Calculated properties

rVV10 predicts that Se<sub>8</sub>Sn<sub>3</sub>Zr [R-3m, rhombohedral] has a formation enthalpy of -0.50 eV per atom.
r2SCAN meta-GGA gives AgBaBiSr [F-43m, cubic] (at a pressure of 4 GPa) a volume per atom of 31.5 Å^3/atom.
r2SCAN meta-GGA gives Hf<sub>2</sub>N<sub>2</sub>S [P6<sub>3</sub>/mmc, hexagonal] a formation enthalpy of -2.00 eV per atom.
r2SCAN meta-GGA gives Zr2SiGeO8 [I-4m2] (+2% biaxial strain in the (110) plane, other dimensions held) a wavenumber of the lowest-lying optical phonon at the Brillouin zone centre (negative if imaginary) of 151.2 cm-1, an average high-frequency dielectric constant of 4.066 and a n<sub>avg</sub> (long-wavelength limit, mean over directions) of 2.016.
PET-OMAD-S (machine-learned potential) predicts that Pd4Zn2GaSn [P4/mmm] has a wavenumber of the lowest-lying optical phonon at the Brillouin zone centre (negative if imaginary) of 84.29 cm-1.
DFT (PBEsol) gives Ag<sub>3</sub>Al<sub>4</sub>Co [P4/mmm, tetragonal] a wavenumber of the lowest-lying optical phonon at the Brillouin zone centre (negative if imaginary) of 51.03 cm-1.
DFT (PBEsol) predicts that SrCaNI [P-3m1] (-0.5% biaxial strain in the (0001) plane) has a volume per atom of 23.8 Å^3/atom.
DFT (PBEsol) predicts that InNiScZn [F-43m, cubic] has a formation enthalpy of -0.39 eV per atom.
vdW-DF3-opt2 gives MoNNb [P4/nmm, tetragonal] a volume per atom of 12.4 Å^3/atom.
revPBE0 gives Ge<sub>2</sub>N<sub>2</sub>O [Cmc2<sub>1</sub>, orthorhombic] (+2% [010] uniaxial strain) a calculated E<sub>g</sub>^dir of 5.296 eV.
DFT (PBEsol) predicts that CdMg<sub>2</sub>SeTe<sub>2</sub> [I-4m2, tetragonal] has a volume per atom of 31.1 Å^3/atom.
DFT (PBEsol) predicts that AuCu<sub>2</sub>Ni [R3m, rhombohedral] has a v<sub>L</sub> (polycrystal) of 4.547 km s⁻¹, a polycrystalline shear wave velocity of 2.159 km s⁻¹ and a Debye temperature derived from elastic moduli of 308.9 K.